DFT results

When Li3Sb (hexagonal, P63/mmc) is measured, the electron affinity is 2.9 eV (n-type). When the (112̄0) surface plane of Li₃Sb (P6₃/mmc) (11.4 Å thick layer) is calculated with HSE06@PBE, the electron affinity (EA) is 3.3 eV.